Simulation summary

* WO<sub>3</sub> [Pbcm], mobile electrons: r²SCAN with spin–orbit coupling thermopower at 600 K for a doping level of 1e+18 cm⁻³ -600 μV K⁻¹, thermopower at 600 K for a doping level of 1e+19 cm⁻³ -402 μV K⁻¹, thermopower at 600 K for a doping level of 1e+20 cm⁻³ -208 μV K⁻¹, thermopower at 600 K for a doping level of 1e+21 cm⁻³ -47 μV K⁻¹
* AgP<sub>2</sub> [P2<sub>1</sub>/c]: r²SCAN with spin–orbit coupling (remark: The undoped crystal's own electrons and holes change the coefficient by 10 μV/K or more up to 10¹⁸ per cm³ at 900 K, and the second set's often at heavier doping and lower temperature too. Those values hang on the gap, and on giving electrons and holes the same relaxation time. r2SCAN usually makes a gap too narrow. HSE06 gives these bands a gap of 1.23 eV) S<sub>undoped</sub>(600 K) with DOS scattering 360 μV K⁻¹, S<sub>undoped</sub>(900 K) with DOS scattering 264 μV K⁻¹
* Al [Fm-3m]: r²SCAN F<sub>vib</sub> including zero-point energy at 50 K 43 meV/atom, F<sub>vib</sub> including zero-point energy at 100 K 41 meV/atom, F<sub>vib</sub> including zero-point energy at 200 K 30 meV/atom, F<sub>vib</sub> including zero-point energy at 298 K 9 meV/atom, F<sub>vib</sub> including zero-point energy at 600 K -97 meV/atom, F<sub>vib</sub> including zero-point energy at 1000 K -296 meV/atom
* HgCdS2 [Pna21], electrons: HSE06 with spin–orbit coupling thermopower at 900 K for a doping level of 1e+18 cm⁻³ -378 μV K⁻¹, thermopower at 900 K for a doping level of 1e+19 cm⁻³ -193 μV K⁻¹, thermopower at 900 K for a doping level of 1e+20 cm⁻³ -68 μV K⁻¹
* Y<sub>3</sub>Sc<sub>2</sub>Al<sub>3</sub>O<sub>12</sub> [Ia-3d]: r²SCAN F<sub>vib</sub> including zero-point energy at 50 K 75 meV/atom, F<sub>vib</sub> including zero-point energy at 100 K 74 meV/atom, F<sub>vib</sub> including zero-point energy at 200 K 68 meV/atom, F<sub>vib</sub> including zero-point energy at 298 K 55 meV/atom, F<sub>vib</sub> including zero-point energy at 600 K -19 meV/atom, F<sub>vib</sub> including zero-point energy at 1000 K -172 meV/atom
* Ca<sub>3</sub>La<sub>4</sub>O<sub>9</sub> [R3]: r²SCAN theoretical energy gap of the non-polar reference 3.79 eV
* BaZrGe<sub>2</sub>O<sub>7</sub> [C2]: r²SCAN barrier height for polarisation switching, upper bound 451 meV/atom, upper bound on the ideal switching field 116 MV/cm, total-energy difference E(nonpolar reference) − E(polar) 451 meV/atom
* RbTmS<sub>2</sub> [R-3m], mobile electrons: HSE06 thermopower at 900 K for a doping level of 1e+18 cm⁻³ -669 μV K⁻¹, thermopower at 900 K for a doping level of 1e+19 cm⁻³ -471 μV K⁻¹, thermopower at 900 K for a doping level of 1e+20 cm⁻³ -276 μV K⁻¹, thermopower at 900 K for a doping level of 1e+21 cm⁻³ -110 μV K⁻¹
* Sr6TeSe2S3 [C2/m]: r²SCAN+rVV10 mean on-site force constant Φ<sub>ii</sub> of Sr 79 N/m, mean on-site force constant Φ<sub>ii</sub> of Te 94 N/m, mean on-site force constant Φ<sub>ii</sub> of Se 74 N/m, mean on-site force constant Φ<sub>ii</sub> of S 72 N/m
* Cd<sub>2</sub>OS [Cm]: r²SCAN mean atomic volume 20.1 Å^3/atom
* GeSi<sub>2</sub>O<sub>6</sub> [C2/c]: r²SCAN mean on-site force constant Φ<sub>ii</sub> of Ge 640 N/m, mean on-site force constant Φ<sub>ii</sub> of Si 772 N/m, mean on-site force constant Φ<sub>ii</sub> of O 383 N/m
* Gd<sub>2</sub>Zr<sub>2</sub>O<sub>7</sub> [C2/m], calculated at 600 K: r²SCAN 50% thermal conductivity accumulation frequency 48 1/cm, 90% thermal conductivity accumulation frequency 319 1/cm
* Cu<sub>2</sub>HgSnS<sub>4</sub> [I-42m]: r²SCAN with spin–orbit coupling (remark: The undoped crystal's own electrons and holes change the coefficient by 10 μV/K or more up to 10¹⁹ per cm³ at 300 K, up to 10²⁰ at 600 K and up to 10²⁰ at 900 K, and the second set's often at heavier doping and lower temperature too. Those values, of which some even have their sign reversed, hang on the gap, and on giving electrons and holes the same relaxation time. r2SCAN usually makes a gap too narrow. HSE06 gives these bands a gap of 0.70 eV) intrinsic electrical conductivity in the a direction divided by the relaxation time at 300 K 0.49 ×10¹⁸ per Ω m s, intrinsic electrical conductivity in the a direction divided by the relaxation time at 600 K 1.6 ×10¹⁸ per Ω m s, intrinsic electrical conductivity in the a direction divided by the relaxation time at 900 K 3.2 ×10¹⁸ per Ω m s, undoped conductivity σ along lattice vector c divided by scattering time τ at 300 K 0.77 ×10¹⁸ per Ω m s, undoped conductivity σ along lattice vector c divided by scattering time τ at 600 K 2.1 ×10¹⁸ per Ω m s, undoped conductivity σ along lattice vector c divided by scattering time τ at 900 K 4.0 ×10¹⁸ per Ω m s
* MgO [Fm-3m]: r²SCAN average linear CTE at 1000 K 13.8 ppm/K, average linear CTE at 1300 K 14.0 ppm/K
* BaV<sub>4</sub>O<sub>9</sub> [P2/c], calculated at 300 K: r²SCAN+U frequency below which phonons contribute 50% of κ<sub>L</sub> in 100 nm grains 83 1/cm, frequency below which phonons contribute 90% of κ<sub>L</sub> in 100 nm grains 275 1/cm
* SrTe2O6 [P312]: HSE06 high-frequency dielectric constant ε<sub>∞</sub> 3.92, RI 1.98, Δn 0.385, sub-gap reflectivity R 0.108, electronic polarizability α<sub>e</sub> 16.3 Å³ per formula unit
* Cs2CuNbSe4 [Fddd]: r²SCAN+rVV10 (remark: without LO-TO splitting) highest optical phonon frequency at Γ 326 1/cm
* SrAlSiN<sub>3</sub> [P2<sub>1</sub>]: r²SCAN mean atomic volume 12.2 Å^3/atom
* TmAgSn [P63mc], holes: HSE06 maximum S²σ/τ at 300 K 0.20 ×10¹⁰ W/(m K² s), maximum S²σ/τ at 600 K 0.44 ×10¹⁰ W/(m K² s), maximum S²σ/τ at 900 K 0.76 ×10¹⁰ W/(m K² s)
* Bi<sub>12</sub>RuO<sub>20</sub> [I23]: HSE06 high-frequency dielectric constant ε<sub>∞</sub> 5.76, RI 2.40, Δn 0.000, sub-gap reflectivity R 0.169, electronic polarizability α<sub>e</sub> 78.5 Å³ per formula unit
* CaTi<sub>2</sub>O<sub>5</sub> [C2], hole-type charge carriers: HSE06 with spin–orbit coupling (remark: The holes are so heavy that they may hop rather than move in bands, which the calculation assumes) maximum S²σ/τ at 300 K 6.3 ×10¹⁰ W/(m K² s), maximum S²σ/τ at 600 K 9.5 ×10¹⁰ W/(m K² s), maximum S²σ/τ at 900 K 11 ×10¹⁰ W/(m K² s)
* Hg<sub>2</sub>ZnS<sub>3</sub> [Cmc2<sub>1</sub>]: r²SCAN static dielectric constant ε<sub>0</sub> 15.6
* vacancy-ordered double perovskite Rb<sub>2</sub>TeCl<sub>6</sub> [Fm-3m]: r²SCAN+rVV10 c<sub>V</sub>(298 K) 0.422 J/(g K)
* olivine-type CaYGaO<sub>4</sub>, calculated at 600 K: r²SCAN frequency below which phonons contribute 50% of κ<sub>L</sub> in 100 nm grains 82 1/cm, frequency below which phonons contribute 90% of κ<sub>L</sub> in 100 nm grains 194 1/cm
* BaCu4S3 [Cmcm]: HSE06 with spin–orbit coupling intrinsic electrical conductivity divided by the relaxation time at 600 K 0.00070 ×10¹⁸ per Ω m s, intrinsic electrical conductivity divided by the relaxation time at 900 K 0.022 ×10¹⁸ per Ω m s
* C<sub>4</sub>H<sub>4</sub>MnN<sub>8</sub>O<sub>2</sub> [P2<sub>1</sub>/c]: r²SCAN+rVV10 mean on-site force constant Φ<sub>ii</sub> of Mn 144 N/m, mean on-site force constant Φ<sub>ii</sub> of C 833 N/m, mean on-site force constant Φ<sub>ii</sub> of O 314 N/m, mean on-site force constant Φ<sub>ii</sub> of N 712 N/m, mean on-site force constant Φ<sub>ii</sub> of H 233 N/m
* Ca3Mg2Fe(CO3)6 [P-1]: r²SCAN+U rms vibrational amplitude of Fe in the a direction at 298 K 0.080 Å, u<sub>rms</sub>(Fe) along b at 298 K 0.084 Å, u<sub>rms</sub>,∥c(Fe, 298 K) 0.082 Å, rms vibrational amplitude of C in the a direction at 298 K 0.079 Å, u<sub>rms</sub>(C) along b at 298 K 0.084 Å, u<sub>rms</sub>,∥c(C, 298 K) 0.082 Å
* Sr<sub>3</sub>Ru<sub>2</sub>O<sub>7</sub> [Ccce]: r²SCAN E<sub>f</sub> -2.23 eV per atom
* Na2Te2O7 [Imma]: r²SCAN with spin–orbit coupling (remark: The holes are so heavy that they may hop rather than move in bands, which the calculation assumes) S<sub>undoped</sub>(900 K) with DOS scattering -865 μV K⁻¹
* GeRuS [Pmn2<sub>1</sub>], calculated at 600 K: r²SCAN median mean free path Λ of thermal energy carriers 43 nm, median group velocity v<sub>g</sub> of the heat carriers 3.4 km s⁻¹, median lifetime of heat-carrying phonons 12 ps
* In<sub>4</sub>SnS<sub>8</sub> [R3m], mobile electrons: HSE06 with spin–orbit coupling thermopower at 900 K for a doping level of 1e+18 cm⁻³ -406 μV K⁻¹, thermopower at 900 K for a doping level of 1e+19 cm⁻³ -218 μV K⁻¹, thermopower at 900 K for a doping level of 1e+20 cm⁻³ -79 μV K⁻¹
* chalcopyrite Ga<sub>2</sub>AsP: r²SCAN with spin–orbit coupling intrinsic electrical conductivity divided by the relaxation time at 900 K 0.00068 ×10¹⁸ per Ω m s